DFT results

formula, space group, case, theory, remark, E_form [eV]
Nb2Ru9Ta, P4/mmm, "neutral niobium vacancy, 24-atom cell, from the pure elements", PBE, -, 4.18
eta-Hf3N2, -, "neutral native nitrogen interstitial, 35-atom cell, N-rich", PBEsol, -, -3.44
CSiTi2, Pmm2, "neutral silicon vacancy, under +0.8% of biaxial strain in the (001) plane (on the ordered crystal's own axes), 32-atom cell, from the pure elements", LDA, doubtful: it includes the strain energy of another functional's geometry, 2.16
Ge2IrNiPd2, P2_1/m, "neutral antisite iridium on the palladium sublattice (7-fold site), 24-atom cell, from the pure elements", r²SCAN, doubtful: it includes the strain energy of another functional's geometry, 1.21
Ag2Li, P2/m, "neutral lithium vacancy, 24-atom cell, Li-rich", BLYP, doubtful: it includes the strain energy of another functional's geometry, 0.85
cubic BaF2, Fm-3m, "neutral F vacancy, 24-atom cell, F-rich", SevenNet-0 (machine-learned potential), -, 5.22
luzonite-type In3GaAs4, P-43m, "neutral Ga-on-As antisite, 32-atom cell, from the pure elements", MACE-MPA-0 (machine-learned potential), -, 1.03
tritin tetranitride (Sn3N4), P31c, "neutral nitrogen vacancy (site 3 of 4), 28-atom cell, N-rich", PBEsol, -, 1.22